DFT results

* chalcopyrite CuBS2, Cu-site Ta, 1 out of 8: r²SCAN a-axis length 5.007 angstrom, unit-cell parameter c 9.137 angstrom, avg. dopant–NN distance (4 neighbors) 2.321 angstrom, per-atom volume change ΔV/V0 1.814 %
* Y2Sc3InN6 (space group Pm): r²SCAN a-axis length 4.686 angstrom, unit cell dimension b 4.688 angstrom, unit-cell parameter c 7.347 angstrom
* tetragonal Zr2TiNi4Sb4 (space group I-42m, #121), Sb-site Bi (site 1 of 2), 1 out of 12: r²SCAN a-axis length 6.015 angstrom, unit-cell parameter c 11.94 angstrom, avg. dopant–NN distance (4 neighbors) 2.655 angstrom, per-atom volume change ΔV/V0 0.583 %
* Sc4HfTiO10 (space group Cm): r²SCAN a-axis length 10.27 angstrom, unit cell dimension b 3.897 angstrom, unit-cell parameter c 10.35 angstrom
* beta-copper gallium oxide, Ga-site Al, 12.5% Al doping: r²SCAN a-axis length 5.333 angstrom, unit cell dimension b 6.477 angstrom, unit-cell parameter c 5.406 angstrom, avg. dopant–NN distance (4 neighbors) 1.773 angstrom, per-atom volume change ΔV/V0 -0.833 %
* monoclinic Hg2Ge2P3As (space group C2, #5), P-site Si (site 2 of 2), 1 out of 12: r²SCAN a-axis length 12.46 angstrom, unit cell dimension b 5.765 angstrom, unit-cell parameter c 5.808 angstrom, avg. dopant–NN distance (4 neighbors) 2.433 angstrom, per-atom volume change ΔV/V0 0.347 %
* zinc-blende AlAs (space group F-43m): GGA-PBEsol a-axis length 5.681 angstrom, mass per unit volume 3.692 g/cc, average nearest-neighbour interatomic distance 2.460 angstrom, average bond length from As to its 4 closest atoms 2.460 angstrom; vs measured: a = 5.662 Å, density 3.72 g/cm³
* BaSe3 (space group Cmcm), P substituting for Se (5-fold site), 1 in 24: r²SCAN a-axis length 8.404 angstrom, unit cell dimension b 10.80 angstrom, unit-cell parameter c 6.041 angstrom, average distance from the dopant site to its nearest neighbor 2.193 angstrom, per-atom volume change ΔV/V0 -0.128 %
* orthorhombic PrGeSi (space group Imma, #74): GGA-PBEsol (remark: doubtful) a-axis length 4.046 angstrom, unit-cell parameter c 14.89 angstrom
* cubic TiCu3S4 (space group P-43m, #215): GGA-PBEsol a-axis length 5.369 angstrom
* tetragonal CoPt2Pd (space group P4/mmm, #123): r²SCAN a-axis length 2.717 angstrom, unit-cell parameter c 7.700 angstrom
* monoclinic Ag2HgSiSSe3 (space group Cm, #8): r²SCAN a-axis length 8.229 angstrom, unit cell dimension b 8.181 angstrom, unit-cell parameter c 7.162 angstrom
* tetragonal YAuGa6 (space group P4/mmm, #123): r²SCAN a-axis length 4.471 angstrom, unit-cell parameter c 7.645 angstrom
* trigonal HfNbCSn (space group P-3m1, #164): r²SCAN a-axis length 3.303 angstrom, unit-cell parameter c 14.05 angstrom
* hexagonal Ni2AuIn (space group P6mm, #183): r²SCAN a-axis length 5.118 angstrom, unit-cell parameter c 8.610 angstrom, mass per unit volume 10.95 g/cc, average nearest-neighbour interatomic distance 2.576 angstrom, minimum nearest-neighbour distance 2.559 angstrom
* monoclinic Ca2Ga3Al (space group Cm, #8): r²SCAN a-axis length 10.56 angstrom, unit cell dimension b 4.522 angstrom, unit-cell parameter c 7.383 angstrom, mass per unit volume 4.114 g/cc, average nearest-neighbour interatomic distance 2.778 angstrom, β (conventional cell) 133.6 deg
* tetragonal Sc2TiSnN (space group P4/mmm, #123), N-site As, 1 out of 6: r²SCAN a-axis length 4.579 angstrom, unit-cell parameter c 4.207 angstrom, avg. dopant–NN distance (6 neighbors) 2.443 angstrom, per-atom volume change ΔV/V0 6.046 %
* cubic Ba3GeO5 (space group P-43m, #215), Ge-site Al, 1 out of 4: r²SCAN a-axis length 5.551 angstrom, avg. dopant–NN distance (4 neighbors) 1.784 angstrom, per-atom volume change ΔV/V0 -0.993 %
* Ca2Ag5Zn5 (space group Pmmm), Sr substituting for Ca (next to 10 Ag and 8 Zn), 1 in 4: r²SCAN a-axis length 4.466 angstrom, unit cell dimension b 5.345 angstrom, unit-cell parameter c 9.574 angstrom, avg. dopant–NN distance (18 neighbors) 3.442 angstrom, per-atom volume change ΔV/V0 1.397 %
* tetragonal BaCaIr2N2 (space group P-4m2, #115): r²SCAN a-axis length 3.751 angstrom, unit-cell parameter c 7.895 angstrom
* rhombohedral MgCd4Te5 (space group R3m, #160): HSE a-axis length 4.629 angstrom, unit-cell parameter c 56.62 angstrom, mass per unit volume 5.272 g/cc, average nearest-neighbour interatomic distance 2.828 angstrom, minimum nearest-neighbour distance 2.800 angstrom
* trigonal lutetium oxysulfide (space group P-3m1, #164), O-site N, 1 out of 12: r²SCAN a-axis length 3.707 angstrom, unit-cell parameter c 6.483 angstrom, avg. dopant–NN distance (4 neighbors) 2.259 angstrom, per-atom volume change ΔV/V0 0.486 %
* pyrochlore lanthanum stannate, Sn-site Si, 1 out of 8: HSE a-axis length 10.61 angstrom, avg. dopant–NN distance (6 neighbors) 1.862 angstrom, per-atom volume change ΔV/V0 -2.546 %
* hexagonal Ca3As2P (space group P-62m, #189): HSE a-axis length 7.792 angstrom, unit-cell parameter c 5.852 angstrom, mass per unit volume 3.249 g/cc, average nearest-neighbour interatomic distance 2.700 angstrom, average bond length from Ca to its 6 closest atoms 2.997 angstrom